Computed values

| Compound | Symmetry | Case | Method | Computed bandgap energy [eV] |
|---|---|---|---|---|
| CaSrBa₂ | F4̄3m | (110) slab, 6.6 Å film | HSE06 | 0.00 |
| MgSnSi2O6 | C2/c | - | HISS | 4.64 |
| Al₃AgNi | R3m | (112̄0) slab, 5.7 Å film | HSE12s | 0.00 |
| rock salt CeO | - | (001) slab, 12.3 Å film | GAM | 0.00 |
| Mg₃Ba | Fm3̄m | (110) slab, 11.0 Å film | r2SCAN+SOC | 0.00 |
| Ti₂Ge | I4/mmm | (001) slab, 7.1 Å film | HSE06 | 0.00 |
| Ga₅NPAs₃ | Cm | (010) slab, 7.6 Å film | SG4 | 1.33 |
| Al₃Fe₂Mn | P4/mmm | (101) slab, 5.4 Å film | PBEsol+DMFT | 0.00 |